Relaxed structures from a DFT study of CoCp(CO)2 adsorbed on Si0.5Ge0.5(100)-(2×1), with one Cl on each dimer atom

They can include metastable forms and reference structures, such as a clean host or a free molecule. Learned potentials proposed many of the starting structures, and made any amorphous part.

A slab (C7Cl8CoGe28H21O2Si28), relaxed in r2SCAN+rVV10 with the first 32 atoms held:
95
Lattice="11.0667 0 0 0 11.0667 0 0 0 32" pbc="T T F"
H 3.596 0.844 5.008
H 9.13 0.837 5.006
H 4.705 1.918 5.013
H 10.255 1.961 5.027
H 0.814 3.579 5.035
H 6.37 3.603 5.013
H 1.926 4.693 5.019
H 7.489 4.716 5.039
H 9.122 6.337 5.039
H 3.593 6.367 5
H 4.722 7.495 5.027
H 10.248 7.492 5.04
H 0.82 9.111 5.042
H 6.348 9.117 5.04
H 1.931 10.231 5.012
H 7.464 10.232 5.009
Ge 2.767 0 5.954
Ge 8.3 0 5.954
Si 0 2.767 5.954
Ge 5.533 2.767 5.954
Ge 2.767 5.533 5.954
Si 8.3 5.533 5.954
Si 0 8.3 5.954
Si 5.533 8.3 5.954
Si 1.383 1.383 7.337
Ge 6.917 1.383 7.337
Si 4.15 4.15 7.337
Ge 9.683 4.15 7.337
Si 1.383 6.917 7.337
Si 6.917 6.917 7.337
Ge 4.15 9.683 7.337
Ge 9.683 9.683 7.337
Si 2.724 2.805 8.667
Si 0.047 5.514 8.696
Ge 5.537 5.533 8.717
Ge 2.751 8.281 8.735
Si 8.259 8.301 8.682
Si 5.546 11.047 8.708
Ge 0 0.044 8.757
Ge 8.331 2.743 8.78
Ge 4.113 1.381 9.984
Ge 9.66 6.897 9.986
Si 1.364 4.126 10.119
Si 6.937 4.164 10.062
Si 1.397 9.701 10.06
Si 9.713 1.401 10.217
Ge 4.162 6.924 10.207
Ge 6.905 9.666 10.155
Ge 5.537 2.771 11.364
Si 8.282 5.541 11.374
Ge 11.05 8.322 11.368
Si 2.767 11.057 11.373
Si 0.032 2.768 11.566
Ge 2.725 5.492 11.586
Si 5.537 8.309 11.626
Ge 8.337 11.061 11.615
Si 1.432 1.296 12.822
Si 6.969 6.848 12.84
Si 4.104 9.771 12.842
Ge 6.833 1.416 12.928
Ge 4.219 4.101 12.922
Ge 9.652 4.229 12.866
Ge 1.292 6.962 12.919
Si 9.769 9.628 12.9
Si 5.013 0.447 14.128
Ge 3.271 2.185 14.101
Ge 7.754 3.331 14.131
Si 6.034 5.099 14.112
Ge 8.804 7.781 14.095
Ge 2.25 8.88 14.086
Si 0.481 10.607 14.08
Si 10.543 6.04 14.15
Cl 11.057 0.065 15.999
Cl 5.535 5.637 16.026
Cl 5.477 10.995 16.048
Cl 2.706 2.699 16.132
Cl 11 5.549 16.086
Cl 8.233 8.306 16.114
Cl 2.784 8.383 16.128
Cl 8.25 2.867 16.183
H 2.714 5.534 17.304
C 2.895 5.563 18.366
H 4.051 3.7 18.745
O 5.306 9.127 18.697
C 5.003 8.041 18.927
H 2.008 7.518 18.979
C 3.595 4.601 19.127
O 7.313 5.579 19.282
C 6.214 5.914 19.287
Co 4.572 6.42 19.283
C 2.527 6.614 19.257
C 3.612 5.031 20.504
C 2.938 6.264 20.586
H 4.083 4.504 21.318
H 2.791 6.858 21.473

A slab (C7Cl8CoGe28H21O2Si28), relaxed in r2SCAN+rVV10 with the first 32 atoms held:
95
Lattice="11.0667 0 0 0 11.0667 0 0 0 32" pbc="T T F"
H 3.596 0.844 5.008
H 9.13 0.837 5.006
H 4.705 1.918 5.013
H 10.255 1.961 5.027
H 0.814 3.579 5.035
H 6.37 3.603 5.013
H 1.926 4.693 5.019
H 7.489 4.716 5.039
H 9.122 6.337 5.039
H 3.593 6.367 5
H 4.722 7.495 5.027
H 10.248 7.492 5.04
H 0.82 9.111 5.042
H 6.348 9.117 5.04
H 1.931 10.231 5.012
H 7.464 10.232 5.009
Ge 2.767 0 5.954
Ge 8.3 0 5.954
Si 0 2.767 5.954
Ge 5.533 2.767 5.954
Ge 2.767 5.533 5.954
Si 8.3 5.533 5.954
Si 0 8.3 5.954
Si 5.533 8.3 5.954
Si 1.383 1.383 7.337
Ge 6.917 1.383 7.337
Si 4.15 4.15 7.337
Ge 9.683 4.15 7.337
Si 1.383 6.917 7.337
Si 6.917 6.917 7.337
Ge 4.15 9.683 7.337
Ge 9.683 9.683 7.337
Si 2.724 2.805 8.668
Si 0.047 5.513 8.698
Ge 5.537 5.534 8.716
Ge 2.753 8.281 8.735
Si 8.259 8.3 8.682
Si 5.546 11.048 8.71
Ge 0.001 0.044 8.756
Ge 8.331 2.744 8.78
Ge 4.114 1.384 9.986
Ge 9.659 6.896 9.989
Si 1.366 4.126 10.122
Si 6.937 4.167 10.06
Si 1.399 9.702 10.057
Si 9.716 1.402 10.214
Ge 4.163 6.922 10.208
Ge 6.905 9.664 10.155
Ge 5.536 2.779 11.364
Si 8.28 5.54 11.379
Ge 11.054 8.321 11.364
Si 2.766 11.057 11.373
Si 0.034 2.767 11.567
Ge 2.729 5.491 11.591
Si 5.537 8.305 11.628
Ge 8.339 11.061 11.609
Si 1.434 1.297 12.825
Si 4.104 9.769 12.839
Ge 6.832 1.417 12.915
Ge 4.219 4.099 12.936
Ge 9.652 4.226 12.868
Si 6.968 6.846 12.851
Ge 1.294 6.963 12.918
Si 9.775 9.63 12.891
Si 5.017 0.446 14.113
Ge 3.273 2.178 14.11
Ge 7.761 3.315 14.137
Si 6.042 5.089 14.127
Si 10.547 6.037 14.149
Ge 8.814 7.784 14.085
Ge 2.248 8.883 14.085
Si 0.48 10.61 14.081
Cl 11.043 0.055 15.995
Cl 5.523 11.005 16.032
Cl 2.736 2.665 16.148
Cl 11.006 5.542 16.081
Cl 5.566 5.611 16.052
Cl 2.764 8.39 16.136
Cl 8.252 8.353 16.102
Cl 8.262 2.815 16.18
H 5.493 8.308 17.44
C 5.562 8.54 18.49
O 9.133 10.982 18.62
H 3.709 9.705 18.887
C 8.053 10.684 18.886
H 7.546 7.692 19.067
C 5.927 0.832 19.224
O 5.588 1.929 19.167
C 4.627 9.271 19.254
Co 6.443 10.261 19.296
C 6.649 8.219 19.355
C 5.108 9.353 20.612
C 6.347 8.691 20.677
H 4.61 9.859 21.424
H 6.977 8.589 21.545
